Calculated properties

hybrid DFT (HSE06) run on HfZrO4 (space group P-1), Ta on Hf's site, an ordered alloy finished: nearest-neighbour distance dNN of Ta (neighbour: O), charge +1 = 1.94 Å, Ta displacement from the ideal lattice site, charge state +1 = 0.03 Å, nearest-neighbour distance dNN of Ta (neighbour: O), charge 0 = 2.01 Å, Ta displacement from the ideal lattice site, charge state 0 = 0.03 Å, nearest-neighbour distance dNN of Ta (neighbour: O), charge -1 = 2.09 Å, Ta displacement from the ideal lattice site, charge state -1 = 0.07 Å